transition-state theory on ωB97M-V//r2SCAN+rVV10 with a CCSD(T) cluster correction predicts that the reaction SiCl2(g) + H* → SiHCl2* (insertion in a surface bond) at a surface Si atom that is rebonded to a step on H-covered Si(001)-2×1 with rebonded SB steps (4.73 nm² cell) (remark: not checked against measurements) has a log rate (base 10, s⁻¹ per free site) with the gas at 1 Torr as the initial state, at 400 °C of -0.8, a log rate (base 10, s⁻¹ per free site) with the gas at 1 Torr as the initial state, at 600 °C of -0.2, a log rate (base 10, s⁻¹ per free site) with the gas at 1 Torr as the initial state, at 800 °C of 0.2, a log rate (base 10, s⁻¹ per free site) with the gas at 1 Torr as the initial state, at 1000 °C of 0.5, a log10 k (s⁻¹) for barrier crossing from the adsorbed state, 400 °C of 6.2 and a log10 k (s⁻¹) for barrier crossing from the adsorbed state, 600 °C of 7.5.

transition-state theory on rev-vdW-DF2//r2SCAN+rVV10 predicts that the reaction O-H* + SiH3(NMe2) → O-SiH3* + HNMe2 (first ligand exchange) on low-cristobalite SiO₂(101) carrying 4.9 single (Q³) SiOH groups per 100 Å² (1.63 nm² surface cell) (remark: r2SCAN+rVV10 missed its lab check on barriers) has a lg(r/s⁻¹) per vacant site for reaction from the gas phase at 100 °C and 1 Torr of 4.3, a lg(r/s⁻¹) per vacant site for reaction from the gas phase at 200 °C and 1 Torr of 3.3, a lg(r/s⁻¹) per vacant site for reaction from the gas phase at 300 °C and 1 Torr of 2.8, a lg(r/s⁻¹) per vacant site for reaction from the gas phase at 400 °C and 1 Torr of 2.4, a log10 k for the surface reaction of the adsorbed reactant (k in s⁻¹, 100 °C) of 6.7 and a log10 k for the surface reaction of the adsorbed reactant (k in s⁻¹, 200 °C) of 7.7.

transition-state theory on rev-vdW-DF2//r2SCAN+rVV10 predicts that the etch step (*Ge)(*GeH)2GeH + H2O(g) → (*Ge)(*GeH)GeH(OH) + *GeH2 (H2O breaking the Ge-Ge chain bond) on H-Ge(110) surface with each top Ge atom singly terminated (1.36 nm² supercell) (remark: r2SCAN+rVV10 missed its lab check on barriers) has a log10 of the rate of passage through the TS in s⁻¹ per free site from the gas-phase reactant at 1 Torr and 25 °C of -23.9, a log10 of the rate of passage through the TS in s⁻¹ per free site from the gas-phase reactant at 1 Torr and 250 °C of -12.6, a log10 of the rate of passage through the TS in s⁻¹ per free site from the gas-phase reactant at 1 Torr and 600 °C of -6.4 and a log₁₀ of the surface reaction rate constant k (s⁻¹) from the adsorbed state at 25 °C of -17.3.

transition-state theory on rev-vdW-DF2//r2SCAN+rVV10 gives the etch step (*N)2(*NH)SiBr + HF(g) → (*N)2(*NH)SiF + HBr(g) (HF replacing Br) on β-Si3N4(0001) with 6.0 NH2 and 6.0 NH per nm² (1.50 nm² cell) (remark: r2SCAN+rVV10 missed its lab check on barriers) a log10 of the rate of passage through the TS in s⁻¹ per free site from the gas-phase reactant at 1 Torr and 250 °C of -3.7, a log10 of the rate of passage through the TS in s⁻¹ per free site from the gas-phase reactant at 1 Torr and 600 °C of -0.8, a log₁₀ of the surface reaction rate constant k (s⁻¹) from the adsorbed state at 25 °C of -10.3, a log₁₀ of the surface reaction rate constant k (s⁻¹) from the adsorbed state at 250 °C of 0.0 and a log₁₀ of the surface reaction rate constant k (s⁻¹) from the adsorbed state at 600 °C of 5.5.

transition-state theory on ωB97M-V//r2SCAN+rVV10 gives the reaction SiH4(g) + H* → SiH3* + H2(g) (exchange with a surface group; the molecule's Si atom gives one of its own H atoms to the leaving group, and takes the surface's) at a surface Si atom at a step's edge on H-covered 4H-SiC(000-1) with bilayer steps (2.62 nm² cell) (remark: not checked against measurements) a log rate (base 10, s⁻¹ per free site) with the gas at 1 Torr as the initial state, at 1100 °C of -2.6, a log rate (base 10, s⁻¹ per free site) with the gas at 1 Torr as the initial state, at 1350 °C of -1.2 and a log rate (base 10, s⁻¹ per free site) with the gas at 1 Torr as the initial state, at 1600 °C of -0.2.

transition-state theory on r2SCAN+rVV10 gives the etch step (*Ge)2GeF2 + HF(g) → (*Ge)GeF3 + *GeH (HF breaking the Ge-Ge back bond; once the site has reacted with 1 F2) on Si₀.₅Ge₀.₅(100)-2×1 capped with one F per dimer atom (surface unit cell of 1.22 nm²) (remark: this method missed its lab check on barriers; one random arrangement of the alloy) a lg(r/s⁻¹) per free surface site at 25 °C, starting from the gas at a pressure of 1 Torr of -17.9, a lg(r/s⁻¹) per free surface site at 250 °C, starting from the gas at a pressure of 1 Torr of -9.0, a lg(r/s⁻¹) per free surface site at 600 °C, starting from the gas at a pressure of 1 Torr of -4.1, a log10 k (k in s⁻¹) at 25 °C, starting from the adsorbed state of -16.8, a log10 k (k in s⁻¹) at 250 °C, starting from the adsorbed state of -4.1 and a log10 k (k in s⁻¹) at 600 °C, starting from the adsorbed state of 2.6.

transition-state theory on HSE06-D3(BJ)//r2SCAN+rVV10 gives the reaction SiH4(g) → SiH3* + H* (dissociative adsorption) at the two atoms of one dimer (bare Si and bare Si) on clean Si(001)-2×1, with one As atom in the nearest like top site that isn't bonded to the site (2.36 nm² cell) (remark: r2SCAN+rVV10 missed its lab check on barriers) a log rate (base 10, s⁻¹ per free site) with the gas at 1 Torr as the initial state, at 400 °C of 4.0, a log rate (base 10, s⁻¹ per free site) with the gas at 1 Torr as the initial state, at 600 °C of 3.8, a log rate (base 10, s⁻¹ per free site) with the gas at 1 Torr as the initial state, at 800 °C of 3.7, a log rate (base 10, s⁻¹ per free site) with the gas at 1 Torr as the initial state, at 1000 °C of 3.7, a log10 k (s⁻¹) for barrier crossing from the adsorbed state, 400 °C of 9.6 and a log10 k (s⁻¹) for barrier crossing from the adsorbed state, 600 °C of 10.2.

transition-state theory on RPBE//r2SCAN+rVV10 gives the reaction SiH4(g) + H* → SiH3* + H2(g) (exchange with a surface group; the molecule's H atom bonds to the surface group's H atom, and the rest of the molecule stays on the surface) at a surface P atom on H-terminated In₀.₅Ga₀.₅P(001)-(2×2) (one H adsorbed on each dimer, 1.28 nm² slab cell) (remark: not checked against measurements; one random arrangement of the alloy) a log rate (base 10, s⁻¹ per free site) with the gas at 1 Torr as the initial state, at 400 °C of -11.3, a log rate (base 10, s⁻¹ per free site) with the gas at 1 Torr as the initial state, at 550 °C of -8.8 and a log rate (base 10, s⁻¹ per free site) with the gas at 1 Torr as the initial state, at 700 °C of -7.0.

transition-state theory on RPBE//r2SCAN+rVV10 predicts that the reaction O-GaMe2* + H2O → O-GaMe(OH)* + CH4 (co-reactant's ligand exchange; following O-H* + GaMe3 → O-GaMe2* + CH4; the grafted Ga is bonded to one O and one OH of the surface) on hydroxylated bixbyite In₂O₃(111) (3.4 bridging OH nm⁻²) (surface cell area 1.78 nm²) (remark: r2SCAN+rVV10 missed its lab check on barriers; the barrier may be largely the molecule's release from another site) has a log rate (base 10, s⁻¹ per free site) with the gas at 1 Torr as the initial state, at 200 °C of -4.1, a log rate (base 10, s⁻¹ per free site) with the gas at 1 Torr as the initial state, at 300 °C of -2.9, a log rate (base 10, s⁻¹ per free site) with the gas at 1 Torr as the initial state, at 400 °C of -2.1, a log10 k (s⁻¹) for barrier crossing from the adsorbed state, 100 °C of 0.8, a log10 k (s⁻¹) for barrier crossing from the adsorbed state, 200 °C of 3.6 and a log10 k (s⁻¹) for barrier crossing from the adsorbed state, 300 °C of 5.4.

transition-state theory on r2SCAN+rVV10 predicts that the ligand transfer F* + GeCl4 → Cl* + GeFCl3, which hands Cl to a top Zr atom (originally bonded to 5 F and 3 O) on fluorinated m-ZrO₂(1̄11) with 18.0 F/nm² (surface unit cell of 1.33 nm²) (remark: this method missed its lab check on barriers; a higher saddle may lie on the way; the products lie above the transition state; the starting site has a lower form; the surface is metastable, as it has a lower form) has a lg(r/s⁻¹) per free surface site at 150 °C, starting from the gas at a pressure of 1 Torr of -4.7, a lg(r/s⁻¹) per free surface site at 250 °C, starting from the gas at a pressure of 1 Torr of -3.7, a lg(r/s⁻¹) per free surface site at 350 °C, starting from the gas at a pressure of 1 Torr of -3.0, a log10 k (k in s⁻¹) at 150 °C, starting from the adsorbed state of 1.4, a log10 k (k in s⁻¹) at 250 °C, starting from the adsorbed state of 3.3 and a log10 k (k in s⁻¹) at 350 °C, starting from the adsorbed state of 4.6.

transition-state theory on r2SCAN+rVV10 gives the reaction Ga(CH3)3(g) + H* → Ga(CH3)2* + CH4(g) (exchange with a surface group; the molecule's C atom bonds to the surface group's H atom, and the rest of the molecule stays on the surface) at a surface P atom on H-terminated InP(001)-(2×2) (one H adsorbed on each dimer, 1.39 nm² slab cell) (remark: not checked against measurements) a log rate (base 10, s⁻¹ per free site) with the gas at 1 Torr as the initial state, at 400 °C of 0.1, a log rate (base 10, s⁻¹ per free site) with the gas at 1 Torr as the initial state, at 550 °C of 0.2, a log rate (base 10, s⁻¹ per free site) with the gas at 1 Torr as the initial state, at 700 °C of 0.3, a log10 k (s⁻¹) for barrier crossing from the adsorbed state, 400 °C of 5.8, a log10 k (s⁻¹) for barrier crossing from the adsorbed state, 550 °C of 7.1 and a log10 k (s⁻¹) for barrier crossing from the adsorbed state, 700 °C of 8.0.

transition-state theory on ωB97M-V//r2SCAN+rVV10 predicts that the etch step CH3F(g) → CH3 (on 1 O) + F (on 1 Ti) (CH3F breaking its C-F bond) on TiO₂ termination of the clean tetragonal SrTiO₃(001) surface (surface unit cell of 1.21 nm²) (remark: not checked against measurements) has a lg(r/s⁻¹) per free surface site at 250 °C, starting from the gas at a pressure of 1 Torr of -10.0, a lg(r/s⁻¹) per free surface site at 600 °C, starting from the gas at a pressure of 1 Torr of -5.0, a log10 k (k in s⁻¹) at 25 °C, starting from the adsorbed state of -19.3, a log10 k (k in s⁻¹) at 250 °C, starting from the adsorbed state of -5.8 and a log10 k (k in s⁻¹) at 600 °C, starting from the adsorbed state of 1.4.

transition-state theory on RPBE//r2SCAN+rVV10 gives the reaction HCl(g) → Cl* + H* (dissociative adsorption) at the two atoms of one dimer (bare As and bare As) on clean GaAs(001) β2(2×4) (dimer of the uppermost layer, lateral cell area of 2.55 nm²) (remark: r2SCAN+rVV10 missed its lab check on barriers; the saddle may be that of another motion) a log rate (base 10, s⁻¹ per free site) with the gas at 1 Torr as the initial state, at 400 °C of -4.7, a log rate (base 10, s⁻¹ per free site) with the gas at 1 Torr as the initial state, at 550 °C of -3.3, a log rate (base 10, s⁻¹ per free site) with the gas at 1 Torr as the initial state, at 700 °C of -2.3, a lg(k/s⁻¹), intermediate → TS, at 400 °C of -0.4, a lg(k/s⁻¹), intermediate → TS, at 550 °C of 2.0 and a lg(k/s⁻¹), intermediate → TS, at 700 °C of 3.7.